DFT results

Task: estimate the r2SCAN+rVV10 result for initially bare 4H-SiC(112̄0) after adsorption of 18.6 H per nm² (periodic surface cell, 1.07 nm² in area) (remark: a rebuilt layer, which a real surface needn't reach; from a provisional projection).
Answer: average Si-C back-bond ICOHP before surface modification (bonds that stay intact, surface Si that receives 1 added H) -8.52 eV and mean ICOHP of the intact Si–C back bonds after modification, for surface Si bonded to 1 added H -7.11 eV

Q: What does harmonic transition-state theory on RPBE//rev-vdW-DF2 give for the reaction Co(acac)2* → Co(CH3C(O)CHC(CH2)O)(acac)* + H* on Si-terminated CoSi2(111) precovered with 4.0 CH3 per nm² (1.49 nm² cell, acac: acetylacetonate) (remark: the surface itself rearranges; may be too fast, as any rise to the separated fragments isn't counted; the reactant is unbound in this method, so this means little)?
A: The log10 of the forward rate coefficient in s⁻¹ at 200 °C is 12.0, the log10 of the forward rate coefficient in s⁻¹ at 300 °C is 12.4 and the log10 of the forward rate coefficient in s⁻¹ at 400 °C is 12.7.

Q: What does r2SCAN give for vanadium disilicide (P6₂22) (C40, tension ∥ [101̄0], all other σ_ij = 0)?
A: The d(V–Si) of the most stretched bond at tensile strain ε = 12.5% is 3.065 angstrom, the d(V–Si) of the most stretched bond at tensile strain ε = 15% is 3.165 angstrom, the d(V–Si) of the most stretched bond at tensile strain ε = 17.5% is 3.268 angstrom and the d(V–Si) of the most stretched bond at tensile strain ε = 20% is 3.391 angstrom.

Task: estimate the r2SCAN+rVV10 result for the ligand transfer Cl* + Htfac → tfac* + HCl (tfac = trifluoroacetylacetonate), which hands tfac to a top Mg atom (originally bonded to 5 Cl) on MgCl₂(101̄4) slab (periodic surface cell, 1.56 nm² in area).
Answer: zero-point correction to the adsorption energy before reaction 0.01 eV and zero-point contribution to the reaction energy with reactants and products both at infinite separation -0.15 eV